Simulation summary

PBEsol (partly with r²SCAN force constants) + T-matrix and Boltzmann transport gives H substituting for C in 4H-SiC (P63mc, hexagonal) (4H structure, H off-center at the quasicubic C site, 1×10²⁰ defects per cm³ in the -1 charge state, ignoring scattering by free carriers) (remark: the same calculation in r2SCAN missed its lab check on dopants that give free carriers; the defect's scattering is probably a little low; from a small supercell, whose images affect the defect strongly; rough, as a distortion around the defect is nearly unstable) a mean phonon-defect scattering rate τ⁻¹ at 2 THz from the force-constant perturbation V_K alone of 13 ns⁻¹, a mean phonon-defect scattering rate τ⁻¹ at 3 THz from the force-constant perturbation V_K alone of 460 ns⁻¹, a mean phonon-defect scattering rate τ⁻¹ at 4 THz from the force-constant perturbation V_K alone of 210 ns⁻¹, a mean phonon-defect scattering rate τ⁻¹ at 6 THz from the force-constant perturbation V_K alone of 130 ns⁻¹, a mean phonon-defect scattering rate τ⁻¹ at 8 THz from the force-constant perturbation V_K alone of 130 ns⁻¹ and a mean phonon-defect scattering rate τ⁻¹ at 12 THz from the force-constant perturbation V_K alone of 130 ns⁻¹.